Calculated properties

With binary-encounter-Bethe (BEB) theory on G0W0 levels//ωB97X-D3(BJ), we obtain for gaseous SI (name: sulfur monoiodide) (remark: not checked against measurements) an electron-impact ionization rate constant (Maxwellian EEDF, T$_e$ = 2 eV) of 4.8e-16 m³/s, an electron-impact ionization rate constant (Maxwellian EEDF, T$_e$ = 3 eV) of 3.4e-15 m³/s, an electron-impact ionization rate constant (Maxwellian EEDF, T$_e$ = 5 eV) of 1.9e-14 m³/s and an electron-impact ionization rate constant (Maxwellian EEDF, T$_e$ = 10 eV) of 8.3e-14 m³/s.
With r2SCAN on r2SCAN+rVV10 geometries, we obtain for intact adsorbed Si(OEt)4 on bare W(110) (coverage 0.88 per nm²) (remark: partly dissociated, with a bond stretched by over 18%; at best metastable, as a reacted form is lower) a work function Φ of the adsorbate/substrate system of 3.32 eV.
Calculations on adsorbed OH on Mo(110) with preadsorbed CO at 12.5 per nm² (slab area 1.12 × 10⁻¹⁴ cm² per cell) with rev-vdW-DF2 yield an adsorbate net charge from Bader charge analysis of -0.55 e, a Δφ on adsorption of 0.16 eV and a highest unscaled harmonic adsorbate frequency ω$_{max}$ of 3497 cm⁻¹.
With DD-PBE0 on HSE06 geometries, we obtain for the Sn$_{\mathrm{Si}}$–Co$_{\mathrm{i}}$ complex in c-elemental silicon (charge +1, spin 1, about C2v symmetry, nucleus: Sn with 4 Si at 2.52 to 2.57 Å and 1 Co at 2.85 Å, part of the defect, 2.85 Å from the atom with the most spin) (remark: rough, as it's sensitive to the k-mesh; the isotropic part lacks core polarization) an a$_{iso}$(¹¹⁹Sn) of -37.0 MHz and an axial component b of the tin-119 hyperfine tensor (A∥ = A$_{iso}$ + 2b) of -0.45 MHz.
With HSE06 on r2SCAN geometries, we obtain for an In atom (neighbours O at 2.03, 2.07, 2.09, 2.16 and 2.49 Å; nearest metal Zn at 3.09 Å; 4.51 Å from the defect) at an O vacancy holding one H (charge 0; as H on metal; the missing O was bonded to 2 In and 2 Ga; nearest metals Ga at 2.0 Å, In at 2.1 Å, Ga at 2.2 Å, In at 2.2 Å and Zn at 3.4 Å) in amorphous In-Ga-Zn oxide (In:Ga:Zn = 2:3:1) (remark: not checked against measurements; a learned potential made the glass; it may ionize in a larger cell; this method's Ga and In couplings were 30 to 70% too small in two measured radicals; the isotropic part lacks core polarization; this form is never the stable one in HSE06) a ¹¹⁵In hyperfine tensor average (A$_{xx}$ + A$_{yy}$ + A$_{zz}$)/3 of 259 MHz, a smallest-magnitude principal value of the ¹¹⁵In hyperfine tensor of 255 MHz, a ¹¹⁵In HFCC (intermediate-magnitude principal component) of 255 MHz and a principal value of A(¹¹⁵In) with the largest magnitude of 268 MHz.
With DFT (r2SCAN), we obtain for an O atom (bonded to 1 Ga and 2 Zn; 2.51 Å from the defect) at interstitial H (charge -1; as a hydroxyl; nearest metals Zn at 2.5 Å, Zn at 2.6 Å, Ga at 2.7 Å, Zn at 2.7 Å and Ga at 2.7 Å) in amorphous Ga-Zn oxide (Ga:Zn = 1:2) (remark: not checked against measurements; a learned potential made the glass; metals trap two of the electrons, and in HSE06 such forms are almost never as stable as charge +1; includes a lasting rearrangement of the glass; without the cell's charged background, about 0.2 eV higher per unit of positive charge; with the core hole its sign may differ) an O 1s binding energy shift in the initial-state approximation, relative to the O mean in the pristine film of -0.36 eV and an initial-state O 1s core-level binding energy shift relative to the same atom in the defect-free structure of -0.23 eV.
Calculations on an O atom (bonded to 1 In, 1 Ga and 1 Zn; 3.06 Å from the defect) at interstitial H (charge -1; as a hydroxyl; nearest metals Zn at 2.6 Å, In at 2.7 Å, Ga at 2.8 Å, Zn at 2.8 Å and In at 2.8 Å) in amorphous multicomponent oxide with In, Ga and Zn cations in a mole ratio of 5:1:6 with DFT (r2SCAN) (remark: such values missed their lab check; a learned potential made the glass; it may ionize in a larger cell; metals trap two of the electrons, and in HSE06 such forms are almost never as stable as charge +1) yield a C_Q(¹⁷O) of 4.24 MHz and a η$_Q$ of 0.64.
Calculations on the gas-phase dissociative ionization e⁻ + VCl3(OtBu) → VCl3 + OtBu⁺ (rearranged) + 2 e⁻ with r2SCAN-D4//ωB97X-D3(BJ) (remark: not checked against measurements) yield a thermodynamic threshold (T = 0 K) of 9.60 eV.
Calculations on an interstitial O atom near the interface of an Al$_2$O$_3$ layer on Si(001) (5.2 Å into the amorphous Al2O3 from interface 2, the lower (001) face of Si against Al2O3, bonded to 2 Al + 1 O at charge 0, bonded to 3 Al at charge -2, Fermi level at the VBM of Si, against O2 molecules) with hybrid DFT (HSE06) (remark: one site in one model; its depth differs with its charge; not checked against measurements) yield a formation energy, charge state -2 of -1.49 eV.
Calculations on Zn at the Σ13 (510)[001] symmetric tilt grain boundary in fcc Cu (substituting for Cu 1.2 Å from the boundary plane, one solute atom per 0.98 nm²) with DFT (r2SCAN) (remark: this method missed its lab check) yield an energy of the segregated solute minus that of the solute on a substitutional site in bulk Cu of -0.08 eV.
With r2SCAN+rVV10, we obtain for the reaction Al-O + HBr → Al-Br + H-O of one molecule with one Al-O bond in glassy Al$_2$SiO$_5$ (single typical site: bond length 1.75 Å, Al under attack with 4 O neighbors, departing O with 3 Al neighbors and angles to the bond of 93° and 146°) (remark: this method missed its lab check on reaction energies; a learned potential made the glass; other bonds change too; the search is unsure in glasses with a metal; the molecule splits at another bond first) a reaction Gibbs energy at 25 °C and 1 bar partial pressure of each gas of 1.74 eV, a reaction Gibbs energy at 400 °C and 1 bar partial pressure of each gas of 2.37 eV and a reaction Gibbs energy at 900 °C and 1 bar partial pressure of each gas of 3.18 eV.
Calculations on Ir on Al's site in wurtzite AlN in P63mc (charge -1, spin 3/2, about C3v symmetry, nucleus: Ir with 4 N at 2.10 to 2.14 Å, part of the defect and with the most spin) with hybrid DFT (HSE06) (remark: transition-metal guests' couplings missed their lab check; much of the isotropic part may be the PAW potential's error; the PAW potential made test molecules' isotropic parts too large; the orbital term is left out, and may be large; the isotropic part lacks core polarization; in a test radical the isotropic part was over 25% off the all-electron value) yield a ¹⁹³Ir isotropic hyperfine parameter a of -59.1 MHz.
Calculations on H_i near the SiO$_2$/4H-SiC(11$\bar{2}$0) interface (2.2 Å inside a-SiO$_2$ from interface 1, O coordination number 1 (q = +1) and 1 (q = -1)) with TASK (remark: one site in one model; includes a wider rearrangement of the stack; the defect moves or rebonds away from this site; the H stays a proton, with its electrons on the stack's own atoms; its depth differs with its charge; the same calculation in HSE06 missed its lab check) yield a U_eff (q = 0) of -2.53 eV.
Calculations on Ni in place of one Si atom 2.8 Å below the Si/Ti-terminated C54-TiSi2(131) surface (axes a < b < c) with BEEF-vdW on rescaled rev-vdW-DF2 geometries (remark: the same calculation in rev-vdW-DF2 missed its lab check on pure metals) yield a substitution energy relative to bulk Si and ferromagnetic bulk Ni of 0.68 eV and a segregation energy relative to the equivalent site 4.6 Å below the surface (negative if this site is favored) of -0.44 eV.
With DFT (r2SCAN), we obtain for the point defect Y$_{\mathrm{Al}}$ in Mo$_3$Al in No. 223 a QTAIM atomic charge q(Y) of 1.21 e, an atomic magnetic moment of yttrium of 0 μB, a defect relaxation volume of 11.4 Å^3 and a nearest Y–Mo separation of 2.85 Å.
With rev-vdW-DF2, we obtain for the band of the Al-C stretch of C bonded to Al and O (one mode per cell) at the reacting site after the step Mo(CO)6 → Mo(CO)5* + CO* on clean Al(111) (computational cell 1.1 nm² in area) (remark: not checked against measurements; the product may have lower forms) a surface-normal component of the infrared intensity per cell of 0.2 km/mol.
With HSE06-D3(BJ)//r2SCAN+rVV10, we obtain for the reaction Cl* + H* → HCl(g) (recombinative desorption) at two top atoms that face each other across a trough (In-Cl and P-H) on otherwise unpassivated InP(110) surface (slab model with a 1.47 nm² lateral cell) (remark: not checked against measurements) an energy change of reaction, final state = separated products of 1.40 eV, a pre-desorption reaction energy (to adsorbed products) of 1.01 eV and an energy cost of desorbing the gaseous product from the surface of 0.38 eV.
Calculations on a fluorine atom occupying a carbon lattice site neighboring a vanadium atom occupying a silicon lattice site in 4H-carborundum (4H polytype, charge -1, spin 3/2, on the hexagonal site of Si and the quasi-cubic site of C, about Cs symmetry, nucleus: Si with 4 C at 1.84 to 1.91 Å, 3.17 Å from the atom with the most spin, mean of 2 alike) with PBEsol on HSE06 geometries yield a site spin magnetisation (Voronoi-cell integration) of 0.016 electrons.
Calculations on an ordered monolayer of the phosphonic acid C10H6F17O3P (R-PO(OH)2 → RPO3H* + ½ H2, R = 1H,1H,2H,2H-perfluorodecyl) on bare Ir(111) (2.62 molecules per nm², 1 per cell) with rev-vdW-DF2 yield a N$_{gauche}$ in the tails of 1 per cell, a ⟨N$_{bonds}$⟩ (molecule–surface) of 2 per molecule and an avg. bond length, adsorbate O to substrate Ir of 2.13 Å.
Calculations on CF$_4$ adsorption on clean Ia-3 Y$_2$O$_3$(111) (adsorbed without dissociation, 0.52/nm²) with r2SCAN+rVV10 yield a d$_{min}$(F_ads-Y_surf) of 2.78 Å and a largest change in C–F bond distance upon adsorption of -0.019 Å.
Calculations on an O atom (bonded to 3 Ga at 1.82 to 1.96 Å) in non-crystalline Ga$_2$O$_3$ (undefected host, quenched structure no. 8) with DFT (r2SCAN) (remark: such values missed their lab check; a learned potential made the glass) yield a C_Q(¹⁷O) of 4.87 MHz and a η$_Q$ of 0.69.
Calculations on the point defect In$_{\mathrm{Zr}}$ in monoclinic zirconium oxide (charge +1, spin 1, about C1 symmetry, nucleus: Zr with 7 O at 2.08 to 2.21 Å, 3.75 Å from the atom with the most spin) with DD-PBE0 on HSE06 geometries (remark: a lower, rearranged state exists; the isotropic part lacks core polarization) yield a Zr-91 spin-dipolar hyperfine constant A$_{dip}$ (A∥ = A$_{iso}$ + 2A_dip) of -0.27 MHz.
With LAK + Landauer transport, we obtain for Ti substituting for Ni at the Σ9 (221)[1-10] symmetric tilt grain boundary in CsCl-type NiAl (1.35 solute atoms per nm²) (remark: the same calculation in r2SCAN missed its lab check on pure metals' clean boundaries; a lower structure may exist; may not be converged) an added area-specific resistance vs. the undoped boundary of 0 fΩ m², a resistance–area product (RA) of 1.18 fΩ m², a mean electron reflectance of 55.5 % and a Landauer conductance per unit area of 0.4711 ×10¹⁵ S/m².
With rev-vdW-DF2, we obtain for an ordered monolayer of the thiol C11H25NS (R-SH → RS* + H*, R = 11-aminoundecyl, H* on a surface anion) on bare GaN(10-10) (remark: not checked against measurements; a small difference, which magnifies errors) a reaction energy per additional molecule as coverage goes from 2.43 to 3.04 nm⁻² (negative if favourable) of -3.9 eV and a reaction energy per additional molecule as coverage goes from 3.04 to 4.06 nm⁻² (negative if favourable) of -3.8 eV.